Computed values

[PBEsol+DMFT] Hf1 Ni2 Te3 (C2/m): largest lasting moment of a d shell in the paramagnet = 0.278 μB, largest instantaneous moment of a d shell = 1.013 μB, mass enhancement of the quasiparticles = 1.677
[PBEsol+DMFT] BaCuMnSe3 (Cmcm), (110) surface, 11.4 Å film: largest lasting moment of a d shell in the paramagnet = 4.365 μB, largest instantaneous moment of a d shell = 4.424 μB
[PBEsol+DMFT] δ-WN, cobalt incorporated on the tungsten sublattice (Co_W), 1 in 18: largest lasting moment of a d shell in the paramagnet = 0.235 μB, largest instantaneous moment of a d shell = 1.352 μB
[PBEsol+DMFT] Cu1 O8 P2 Zn2(001) (P-1), 12.3 Å film: largest lasting moment of a d shell in the paramagnet = 0.870 μB, largest instantaneous moment of a d shell = 0.942 μB
[PBEsol+DMFT] Ge1 Mn1 N2 (Pna2_1): largest lasting moment of a d shell in the paramagnet = 4.732 μB, largest instantaneous moment of a d shell = 4.761 μB
[PBEsol+DMFT] Mn5Al8 (R3m), Fe substituting for Al (next to 9 Al and 3 Mn), 1 in 16: largest lasting moment of a d shell in the paramagnet = 0.842 μB, largest instantaneous moment of a d shell = 2.107 μB
[PBEsol+DMFT] Ni (Fm-3m), Sc substituting for Ni, 1 in 27: largest lasting moment of a d shell in the paramagnet = 0.308 μB, largest instantaneous moment of a d shell = 1.040 μB
[PBEsol+DMFT] Cr1 N1 Si1 Ti1 (R3m): largest lasting moment of a d shell in the paramagnet = 1.405 μB, largest instantaneous moment of a d shell = 2.365 μB, mass enhancement of the quasiparticles = 2.129
[PBEsol+DMFT] Ni2 S1 Se3 (C2/m): largest lasting moment of a d shell in the paramagnet = 0.098 μB, largest instantaneous moment of a d shell = 1.090 μB, mass enhancement of the quasiparticles = 1.153
[PBEsol+DMFT] Al4 Fe3(100) (I4/mmm), 5.9 Å film: largest lasting moment of a d shell in the paramagnet = 2.156 μB, largest instantaneous moment of a d shell = 2.500 μB
[PBEsol+DMFT] B2 CoAl (Pm-3m): largest lasting moment of a d shell in the paramagnet = 0.152 μB, largest instantaneous moment of a d shell = 1.315 μB
[PBEsol+DMFT] As1 Rh1 Zr1 (F-43m): largest lasting moment of a d shell in the paramagnet = 0.022 μB, largest instantaneous moment of a d shell = 1.190 μB
[PBEsol+DMFT] Al1 Co2 Ga1 Ir2 Ti2 (P-4m2), neutral aluminum-on-gallium antisite defect (Al_Ga), 32-atom cell: largest lasting moment of a d shell in the paramagnet = 0.690 μB, largest instantaneous moment of a d shell = 1.544 μB
[PBEsol+DMFT] Fe1 Ni7 (P4/mmm), neutral missing nickel atom (v_Ni) (site 3 of 3), 32-atom cell: largest lasting moment of a d shell in the paramagnet = 2.594 μB, largest instantaneous moment of a d shell = 2.803 μB
[PBEsol+DMFT] Fe1 O3 Rb3 (C2/m), nitrogen incorporated on the oxygen sublattice (N_O) (5-fold site), 1 in 12: largest lasting moment of a d shell in the paramagnet = 4.644 μB, largest instantaneous moment of a d shell = 4.678 μB
[PBEsol+DMFT] Co3 Ga2 V1(110) (P4/mmm), 3.8 Å film: largest lasting moment of a d shell in the paramagnet = 1.324 μB, largest instantaneous moment of a d shell = 1.912 μB, mass enhancement of the quasiparticles = 3.247